When strontium manganese zirconium sulfide (Sr2MnZrS5) in Cmc21 (for T = 600 K) is calculated with r²SCAN, the cutoff frequency for 50% of the phonon heat transport in 100 nm grains is 55 cm⁻¹ and the cutoff frequency for 90% of the phonon heat transport in 100 nm grains is 157 cm⁻¹.
When CaGaB3O7 in Cmme (for T = 300 K) is calculated with r²SCAN, the cutoff frequency for 50% of the phonon heat transport in 100 nm grains is 159 cm⁻¹ and the cutoff frequency for 90% of the phonon heat transport in 100 nm grains is 555 cm⁻¹.
We ran r²SCAN on monoclinic AgSbS2 in C2/c (for T = 300 K) and found that its cutoff frequency for 50% of the phonon heat transport in 100 nm grains is 25 cm⁻¹ and its cutoff frequency for 90% of the phonon heat transport in 100 nm grains is 104 cm⁻¹.
We ran r²SCAN on rubidium europium oxide (RbEuO2) in R-3m (for T = 300 K) and found that its cutoff frequency for 50% of the phonon heat transport in 100 nm grains is 86 cm⁻¹ and its cutoff frequency for 90% of the phonon heat transport in 100 nm grains is 167 cm⁻¹.
We ran r²SCAN on barium platinum titanium oxide (Ba2PtTiO6) in Fm-3m (for T = 600 K) and found that its cutoff frequency for 50% of the phonon heat transport in 100 nm grains is 86 cm⁻¹ and its cutoff frequency for 90% of the phonon heat transport in 100 nm grains is 287 cm⁻¹.
We ran r²SCAN on barium calcium copper nitride (BaCa4Cu2N4) in P4/ncc (for T = 600 K) and found that its cutoff frequency for 50% of the phonon heat transport in 100 nm grains is 66 cm⁻¹ and its cutoff frequency for 90% of the phonon heat transport in 100 nm grains is 209 cm⁻¹.
When NaBa4B3N6 in Im-3m (for T = 300 K) is calculated with r²SCAN, the cutoff frequency for 50% of the phonon heat transport in 100 nm grains is 53 cm⁻¹ and the cutoff frequency for 90% of the phonon heat transport in 100 nm grains is 122 cm⁻¹.
We ran r2SCAN+rVV10 on Ba4In2Te2S5 in P4/mbm (for T = 300 K) and found that its cutoff frequency for 50% of the phonon heat transport in 100 nm grains is 39 cm⁻¹ and its cutoff frequency for 90% of the phonon heat transport in 100 nm grains is 98 cm⁻¹.
We ran r²SCAN on YbTaO4 in P2/c (at 600 K) and found that its cutoff frequency for 50% of the phonon heat transport in 100 nm grains is 82 cm⁻¹ and its cutoff frequency for 90% of the phonon heat transport in 100 nm grains is 467 cm⁻¹.
When aluminum sulfide (Al2S3) in Cc (for T = 300 K) is calculated with r²SCAN, the cutoff frequency for 50% of the phonon heat transport in 100 nm grains is 80 cm⁻¹ and the cutoff frequency for 90% of the phonon heat transport in 100 nm grains is 181 cm⁻¹.
When cesium aluminum antimonide (Cs6AlSb3) in P21/m (for T = 300 K) is calculated with r2SCAN+rVV10, the cutoff frequency for 50% of the phonon heat transport in 100 nm grains is 22 cm⁻¹ and the cutoff frequency for 90% of the phonon heat transport in 100 nm grains is 63 cm⁻¹.
We ran r2SCAN+rVV10 on NbCl4 in C2/m (at 600 K) and found that its cutoff frequency for 50% of the phonon heat transport in 100 nm grains is 56 cm⁻¹ and its cutoff frequency for 90% of the phonon heat transport in 100 nm grains is 189 cm⁻¹.
We ran r²SCAN on Ca3Si2As4 in C2/c (at 300 K) and found that its cutoff frequency for 50% of the phonon heat transport in 100 nm grains is 71 cm⁻¹ and its cutoff frequency for 90% of the phonon heat transport in 100 nm grains is 135 cm⁻¹.
We ran r2SCAN+rVV10 on MgGaAlTeSe3 in P1 (for T = 300 K) and found that its cutoff frequency for 50% of the phonon heat transport in 100 nm grains is 48 cm⁻¹ and its cutoff frequency for 90% of the phonon heat transport in 100 nm grains is 97 cm⁻¹.
When intermetallic Hf2FeNiBi2 in I-42d (for T = 600 K) is calculated with r²SCAN, the cutoff frequency for 50% of the phonon heat transport in 100 nm grains is 81 cm⁻¹ and the cutoff frequency for 90% of the phonon heat transport in 100 nm grains is 129 cm⁻¹.
When Mg3CdO4 in Pmmm (at 600 K) is calculated with r²SCAN, the cutoff frequency for 50% of the phonon heat transport in 100 nm grains is 121 cm⁻¹ and the cutoff frequency for 90% of the phonon heat transport in 100 nm grains is 402 cm⁻¹.